With r²SCAN with a full core hole, we obtain for an O atom (neighbours Ga at 1.86 Å (which has 4 O), Ga at 1.87 Å (4 O), In at 2.17 Å (5 O); 2.55 Å from the defect) at an O vacancy (charge +2; the missing O was bonded to 3 In and 1 Ga; nearest metals In at 2.0 Å, In at 2.2 Å, Ga at 2.4 Å, In at 2.8 Å and Zn at 3.6 Å) in InGaZnO4 (amorphous, low density, 4.75 g/cm³) (broadening of 1 eV, energy axis shifted so the ZnO peak matches experiment) (remark: such values missed their lab check; a learned potential made the glass; includes a lasting rearrangement of the glass) an onset of the O K-edge absorption (where the cross-section reaches 0.25 Mb) of 532.41 eV, a centroid of the O K-edge absorption (over 528 to 548 eV) of 538.60 eV, a peak energy of the O K-edge absorption (1st of 3 peaks) of 534.2 eV, a peak energy of the O K-edge absorption (2nd of 3 peaks) of 536.2 eV and a peak energy of the O K-edge absorption (3rd of 3 peaks) of 543.9 eV. Calculations on an O atom (neighbours Zn at 1.96 Å (which has 4 O), Zn at 1.98 Å (4 O), Zn at 2.02 Å (4 O), Zn at 2.09 Å (5 O)) in amorphous ternary oxide containing gallium and zinc in a mole ratio of 1 to 1 (quenched, defect-free, sample ID 2, 1 eV broadening applied, energy calibrant: measured ZnO peak) with r²SCAN with half a core hole (remark: such values missed their lab check; a learned potential made the glass) yield an onset of the O K-edge absorption (where the cross-section reaches 0.25 Mb) of 532.05 eV, a centroid of the O K-edge absorption (over 528 to 548 eV) of 538.66 eV, a peak energy of the O K-edge absorption (1st of 2 peaks) of 534.1 eV and a peak energy of the O K-edge absorption (2nd of 2 peaks) of 537.9 eV.